Calculated properties

| Formula | System | Theory | Remark | Core-level W 4f7/2 binding energy (from the Fermi level, calibrated to one measured line) [eV] | Core-level W 4f7/2 binding-energy shift (relative to the substrate's own line) [eV] | Initial-state part of the W 4f7/2 shift (relative to the substrate's own line) [eV] | Final-state (screening) part of the W 4f7/2 shift (relative to the substrate's own line) [eV] |
|---|---|---|---|---|---|---|---|
| clean (110) surface of tungsten | surface W atom (bonded to 10 W, and to O and Cl of the adsorbate; 0.1 Å above the adsorbate-free surface's top heavy atom) beside intact adsorbed MoO2Cl2, surface concentration Γ = 0.88 nm⁻² | r2SCAN ΔSCF on r2SCAN+rVV10 geometries | its lab check passed, but had no case like this; partly dissociated, with a bond stretched by over 18%; at best metastable, as a reacted form is lower | 31.69 | 0.30 | 0.47 | -0.17 |